At the r2SCAN level, an O atom (bonded to 2 Ga and 1 Zn; 2.74 Å from the defect) at an O vacancy holding one H (charge -1; as H on metal; the missing O was bonded to 1 In and 2 Ga; nearest metals Ga at 1.5 Å, Zn at 1.6 Å, Zn at 2.3 Å, Ga at 2.5 Å and Ga at 3.0 Å) in amorphous InGaZnO4 (remark: not checked against measurements; a learned potential made the glass; metals trap two of the electrons, and in HSE06 such forms are almost never as stable as charge +1; without the cell's charged background, about 0.2 eV higher per unit of positive charge; with the core hole its sign may differ) shows an initial-state O 1s core-level binding energy shift relative to the O average in the defect-free film of -0.43 eV and an O 1s binding energy shift in the initial-state approximation, relative to the same atom without the defect of -0.12 eV.